Simulation summary

Calculations on the reaction SiHCl(g) + H* → SiH2Cl* (insertion in a surface bond) at a surface Si atom at a step's edge on step-and-terrace 4H-SiC(000-1) surface, H-covered, with a step height of one bilayer (A = 2.62 nm² per surface cell) with rev-vdW-DF2//r2SCAN+rVV10 (remark: not checked against measurements) yield a reactant adsorption energy (negative if bound) of -0.83 eV and a reaction energy relative to the separated reactants of -1.92 eV.

With RPBE//r2SCAN+rVV10, we obtain for the reaction O-Hf(OEt)3* + H2O → O-Hf(OH)(OEt)2* + EtOH (co-reactant's ligand exchange; following O-H* + Hf(OEt)4 → O-Hf(OEt)3* + EtOH; the grafted Hf is bonded to one O and one OH of the surface) on α-cristobalite SiO2(101) surface with a single-silanol density of 4.9 nm⁻² (A = 1.63 nm² per surface cell) (remark: not checked against measurements) a reactant adsorption energy (negative if bound) of -0.40 eV, an E(separated products) − E(separated reactants) of -0.11 eV, an energy change from the separated reactants to the separated products, at the energetically preferred site found of -0.19 eV, a reaction energy excluding product desorption (separated reactants to adsorbed products) of -0.32 eV and a product desorption energy of 0.21 eV.

Calculations on the etch step (*Si)SiCl3 + HCl(g) → *SiH + SiCl4(g) (HCl breaking the last Si-Si back bond; once the site has reacted with 2 HCl) on mono-H-terminated Si(100)-(2×1) (one H bonded to each dimer atom) (surface area of 1.18 nm² per cell) with RPBE//r2SCAN+rVV10 (remark: not checked against measurements) yield a reactant adsorption energy before reaction (negative means binding) of 0.07 eV.

Calculations on the reaction Si3H8(g) + H* → SiH3* + Si2H6(g) (exchange with a surface group; the two bonds swap partners) at a surface Ge atom on H-covered Ge(110) (1.36 nm² cell) with HSE06-D3(BJ)//r2SCAN+rVV10 (remark: not checked against measurements) yield a reactant adsorption energy (negative if bound) of -0.51 eV, an E(separated products) − E(separated reactants) of -0.37 eV, a reaction energy excluding product desorption (separated reactants to adsorbed products) of -0.76 eV and a product desorption energy of 0.39 eV.

Calculations on the reaction N-H* + Si(nPr)Cl3 → N-Si(nPr)Cl2* + HCl (first ligand exchange) on β-Si3N4(0001) terminated with 6.0 NH2 and 6.0 NH groups per nm² (A = 1.50 nm² per surface cell) with r2SCAN+rVV10 (remark: not checked against measurements) yield a reactant adsorption energy (negative if bound) of -0.54 eV and an energy change from the separated reactants to the separated products, at the energetically preferred site found of -0.22 eV.

With ωB97M-V//r2SCAN+rVV10 with a CCSD(T) cluster correction, we obtain for the etch step (*Ge)SiF3 + HF(g) → *GeH + SiF4(g) (HF breaking the last Si-Ge back bond; once the site has reacted with 2 HF) on Si0.5Ge0.5(100)-(2×1), with one H on each dimer atom (at a site where one Si atom starts bonded to F at 1.58, F at 1.59, F at 1.59, Ge at 2.37 Å, 1.22 nm² cell) (remark: not checked against measurements; one random arrangement of the alloy) a reactant adsorption energy before reaction (negative means binding) of -0.25 eV, an energy of reaction between the separated reactants and the separated products of -1.38 eV, an E(adsorbed products) − E(separated reactants) of -1.68 eV and an E_des of the gaseous product of 0.30 eV.

With HSE06-D3(BJ)//r2SCAN+rVV10, we obtain for the reaction O-H* + HfCp(NMe2)3 → O-Hf(C5H5)(NMe2)2* + HNMe2 (first ligand exchange) on hydroxylated m-HfO2(-111) with 2.3 terminal and 2.3 bridging OH groups per nm² (A = 1.31 nm² per surface cell) (remark: not checked against measurements) a reactant adsorption energy (negative if bound) of -1.50 eV and an energy change from the separated reactants to the separated products, at the energetically preferred site found of -3.31 eV.